At the LC-ωPBE-D3(BJ)/SMD//B3LYP-D4 level, water-induced Si–Si backbond rupture in an aqueous medium at a Si(100) site modeled as SiH(OH)-Si on an edge of a Si10 cage with H termination (neat H₂O, direct path not via an adduct, 3 added explicit H₂O) (remark: this method missed its lab check) shows a Gibbs free energy of activation ΔG‡ at 25 °C for the greatest climb from the reactants or any previously reached minimum of 92.1 kJ mol⁻¹ and a log10(k_Eyring/s⁻¹) per bond at 25 °C in pure water of -3.3.
According to PBE0-D3(BJ)/SMD//B3LYP-D4, the aqueous cleavage of the Si-O bond of Si(OSi(OH)3)F2-OSi(OH)3 (a cluster model of SiO2) by H3PO4 (3 further explicit waters, etchant at 1 mol/L, associative path) (remark: this method missed its lab check) has a Gibbs free energy of activation ΔG‡ at 25 °C for the greatest climb from the reactants or any previously reached minimum of 41.7 kJ mol⁻¹ and a log10(k_Eyring/s⁻¹) per bond at 25 °C with 1 mol/L etchant of 5.5.
According to r2SCAN-D4/SMD//B3LYP-D4, the aqueous oxidation of the Si-Si bond of SiH(GeH3)2-SiH3 (a cluster model of SiGe) by H2O2 (3 further explicit waters, etchant at 1 mol/L, one-step oxidation) (remark: this method missed its lab check) has a Gibbs free energy of activation ΔG‡ at 25 °C for the greatest climb from the reactants or any previously reached minimum of 88.8 kJ mol⁻¹ and a log10(k_Eyring/s⁻¹) per bond at 25 °C with 1 mol/L etchant of -2.8.
According to ωB97M-V/SMD//B3LYP-D4, the aqueous-phase H2O2 oxidation of the SiH(SiH3)2-SiH3 cluster model of Si at its Si-Si bond (stepwise oxidation mechanism, 3 additional explicit waters, etchant concentration 1 mol/L) (remark: this method missed its lab check) has a Gibbs free energy of activation ΔG‡ at 25 °C for the greatest climb from the reactants or any previously reached minimum of 132.2 kJ mol⁻¹, a log10(k_Eyring/s⁻¹) per bond at 25 °C with 1 mol/L etchant of -10.4 and a log k_2 (Eyring, per bond, k_2 in M⁻¹ s⁻¹, 25 °C, infinite dilution) of -10.4.
According to LC-ωPBE-D3(BJ)/SMD//B3LYP-D4, the rupture of the Si–N linkage upon HF2⁻ attack on Si(OH)3–N(SiH3)2 (a molecular model of silicon nitride) in aqueous media (explicit solvation by 3 further H2O, 1 mol dm⁻³ etchant, associative mechanism as an alternative to the lowest route found) (remark: this method missed its lab check; ωB97M-V's Si-N barriers are far below those from measured etch rates) has a Gibbs free energy of activation ΔG‡ at 25 °C for the greatest climb from the reactants or any previously reached minimum of 78.0 kJ mol⁻¹.
At the ωB97M-V/C-PCM//B3LYP-D4 level, the aqueous cleavage of the Si-O bond of Si(CH3)2-O in the ring Si(CH3)2O(SiH2O)2 (a cluster model of a low-k organosilicate) by acid hydrolysis with H3O⁺ (1 M etchant, +3 explicit H2O, direct reaction, no adduct formed) (remark: this method missed its lab check; probably too high, as the hydronium must stay beside the bond) shows a Gibbs free energy of activation ΔG‡ at 25 °C for the greatest climb from the reactants or any previously reached minimum of 101.0 kJ mol⁻¹ and a log10(k_Eyring/s⁻¹) per bond at 25 °C with 1 mol/L etchant of -4.9.
According to r2SCAN-D4/SMD//B3LYP-D4, the cleavage of the Si–N bond of the silicon nitride cluster model SiF3-NHSiH3 by NH3 in aqueous solution (microsolvated by 3 extra waters, 1 mol/L etchant, associative route) (remark: this method missed its lab check; ωB97M-V's Si-N barriers are far below those from measured etch rates) has a Gibbs free energy of activation ΔG‡ at 25 °C for the greatest climb from the reactants or any previously reached minimum of 53.1 kJ mol⁻¹ and a log10(k_Eyring/s⁻¹) per bond at 25 °C with 1 mol/L etchant of 3.5.
According to PBE0-D3(BJ)/SMD//B3LYP-D4, the aqueous scission of the gallium–oxygen bond in Ga(OH)F(H2O)-OGa(OH)2(H2O) (a molecular model for Ga2O3) by HF in the presence of H3O⁺ (pathway via initial coordination of the entering group to the metal, an alternative to the lowest one located, 3 additional explicit waters, preassembled etchant at 1 mol/L) (remark: this method missed its lab check; the metal has fewer neighbors than in many solids, so may react far more easily than its film; the metal may hold too few waters; ωB97M-V's barriers on metals are below measured ones; forms with a further bridge, which can be much lower, were left out) has a Gibbs free energy of activation ΔG‡ at 25 °C for the greatest climb from the reactants or any previously reached minimum of 45.2 kJ mol⁻¹.